DFT results

Formula & Symmetry & System & Method & Remark & Result & measured \\
\hline
slab model of the monoclinic ZrO₂ (110) surface (P21/c, free-standing, 8 cation layers) & - & equilibrium in-plane lattice, per-area values based on the as-cut area, adsorbate-free & r2SCAN on r2SCAN+rVV10 geometries & not checked against measurements & surface energy γ (mean of both faces) 1.45 J/m²; energy measured from that of the bulk P21/c monoclinic structure 435.6 meV per cation; absolute electrostatic potential energy difference between the vacuum regions on either side of the slab 0.00 eV & - \\
unsupported 8-cation-layer HfO₂ (112) slab cleaved from the tetragonal P42/nmc phase & - & top and bottom surfaces each with 3 O swapped for as many NH per 36 Å², Miller indices of the 3.6 × 3.6 × 5.2 Å cell & r2SCAN on r2SCAN+rVV10 geometries & not checked against measurements & surface energy γ (mean of both faces, relative to the crystal and free NH3 and H2O at 0 K) 2.91 J/m²; ΔE vs. bulk m-phase (P21/c) and free NH₃ and H₂O at 0 K 973.9 meV per cation; parent-crystal ΔE vs. bulk monoclinic (P21/c) 147.5 meV per cation; total-energy change per substitution of NH for O on the bare film, with uptake of NH₃ and release of H₂O (negative when energetically favoured) 0.816 eV & - \\
cubic Mo & Im3̄m & (211) surface, without surface reconstruction & r2SCAN+rVV10 on rescaled PBEsol geometries & not checked against measurements & surface energy γ 3.49 J/m² & Mo (bcc, Im-3m): mean surface energy = 2.2 J/m² \\
5-cation-layer α-Ga₂O₃(112̄0) slab (corundum, R3̄c) in vacuum & - & Miller indices referred to a 5.0 × 5.0 × 13.4 Å cell, clean surface & LDA on r2SCAN+rVV10 geometries & not checked against measurements & surface energy γ (mean of both faces) 1.76 J/m²; energy relative to the bulk β (C2/m) phase 418.5 meV per cation; energy of the crystal that it was cut from relative to the bulk β (C2/m) phase -6.1 meV per cation; absolute electrostatic potential energy difference between the vacuum regions on either side of the slab 0.01 eV & - \\
(001) slab in vacuum with 8 cation layers cleaved from bulk θ-Al₂O₃ (space group C2/m) & - & Miller indices referred to a 11.8 × 2.9 × 5.6 Å cell, clean surface & LDA on r2SCAN+rVV10 geometries & not checked against measurements & surface energy γ (mean of both faces) 2.18 J/m²; energy relative to the bulk α (corundum, R-3c) phase 418.4 meV per cation; energy of the crystal that it was cut from relative to the bulk α (corundum, R-3c) phase 127.8 meV per cation; absolute electrostatic potential energy difference between the vacuum regions on either side of the slab 0.00 eV & - \\
I41/amd TiO₂ (anatase) as a freestanding (112) slab 6 cation layers thick & - & H₂O adsorbed on both faces, 3 per 29 Å² on each & HSE06 on r2SCAN+rVV10 geometries & the same calculation in r2SCAN+rVV10 missed its lab check & surface energy γ (mean of both faces, relative to the crystal and free H2O at 0 K) -0.46 J/m²; total-energy change on adsorption per H₂O added to the pristine slab (negative if stabilizing) -0.810 eV & - \\
free-standing Hf₀.₅Zr₀.₅O₂ slab (parent phase: non-polar orthorhombic Pbcn, orientation: (100), cation layers: 6) & - & indices defined for lattice constants 4.9, 5.7, 5.2 Å, hafnium and zirconium occupying alternate planes, nothing adsorbed & LDA on r2SCAN+rVV10 geometries & not checked against measurements & surface energy γ (mean of both faces) 2.06 J/m²; energy measured from that of the bulk P21/c monoclinic structure 829.6 meV per cation; parent-crystal ΔE vs. bulk monoclinic (P21/c) 194.4 meV per cation; absolute electrostatic potential energy difference between the vacuum regions on either side of the slab 0.00 eV & - \\
cubic Mo₃Si & Pm3̄n & (100) surface, outer planes as cut: Mo2Si/Mo/Mo2Si/Mo at depths of 0.0/1.2/2.4/3.7 Å & rev-vdW-DF2 & not checked against measurements & surface energy γ (at mid-range chemical potentials) 2.60 J/m²; surface energy γ (Si-poor limit) 2.63 J/m²; surface energy γ (Si-rich limit) 2.57 J/m² & - \\
NiSi & Pnma & (101) surface, outer planes as cut: Ni/Ni/Ni/Ni at depths of 0.0/0.1/1.4/1.5 Å, axes: 5.2 × 3.4 × 5.6 Å & RPBE//rev-vdW-DF2 & not checked against measurements & surface energy γ (at mid-range chemical potentials) 3.03 J/m² & - \\
tetragonal CuAl₂ & I4/mcm & (112) surface, outer planes as cut: Al2Cu2/Al/Al/Al2Cu2 at depths of 0.0/0.7/1.4/2.1 Å, axes: 6.0 × 6.0 × 4.9 Å & RPBE//rev-vdW-DF2 & not checked against measurements & surface energy γ (at mid-range chemical potentials) 1.27 J/m² & - \\
10-cation-layer free-standing (112̄0) slab of hexagonal wurtzite ZnO (P63mc) & - & HCl adsorbed on both faces, 1 per 29 Å² on each & PBEsol on r2SCAN+rVV10 geometries & not checked against measurements & surface energy γ (mean of both faces, relative to the crystal and free HCl at 0 K) 0.09 J/m²; formation energy from bulk wurtzite (P63mc) and free HCl molecules at 0 K 16.3 meV per cation; total-energy change on adsorption per HCl added to the pristine slab (negative if stabilizing) -1.737 eV & - \\
tetragonal MoSi₂ & I4/mmm & (101) surface, outer planes as cut: Si/Mo/Si/Si at depths of 0.0/1.0/2.0/3.0 Å, axes: 3.2 × 3.2 × 7.9 Å & RPBE//rev-vdW-DF2 & not checked against measurements & surface energy γ 2.04 J/m² & - \\
free-standing SnO₂(110) (α-PbO₂-type parent phase, Pbcn, No. 60, thickness of 5 cation layers) & - & Miller indices referred to a 4.7 × 5.7 × 5.2 Å cell, clean surface & one-shot HSE06 on r2SCAN+rVV10 orbitals and geometries & not checked against measurements & surface energy γ (mean of both faces) 1.40 J/m²; relative energy E_rel (bulk P42/mnm rutile = 0) 399.8 meV per cation; ΔE_bulk of the parent crystal vs. rutile (P42/mnm) 59.5 meV per cation & - \\
CoSi₂ & - & (221) surface, fluorite-type, no reconstruction, stepped surface with (111) terraces ending in a full Si-Co-Si layer, edge termination ranked second in stability by PBEsol at the midpoint of the chemical potential range, minimum coordination number 4 (on Si), 1 extra Si atom per period with respect to the crystal and its terraces & DFT-PBEsol & not checked against measurements & surface energy γ (chemical potentials midway between the pure elements' limits) 2.13 J/m² & - \\
free-standing GeO₂ in the rutile structure (P42/mnm, (001) slab, thickness = 10 cation layers) & - & bare surfaces & r2SCAN on r2SCAN+rVV10 geometries & not checked against measurements & surface energy γ (mean of both faces) 2.30 J/m²; relative energy E_rel (bulk P42/mnm rutile = 0) 557.5 meV per cation; absolute electrostatic potential energy difference between the vacuum regions on either side of the slab 0.01 eV & - \\
WSi₂ & - & (1 1 1̄) facet, C11b structure, unreconstructed, vicinal to (110), second lowest-energy edge termination in PBEsol at midway chemical potentials, whose least coordinated atom is Si with 5 neighbours, stoichiometric & DFT-PBEsol & not checked against measurements & surface energy γ 2.71 J/m² & - \\
orthorhombic ZrSi₂ & Cmcm & (111) surface, outer planes as cut: Si/Zr/Zr/Si at depths of 0.0/0.1/0.9/1.0 Å, axes: 3.7 × 14.8 × 3.7 Å & r2SCAN+rVV10//rev-vdW-DF2 & not checked against measurements & surface energy γ (at mid-range chemical potentials) 1.95 J/m² & - \\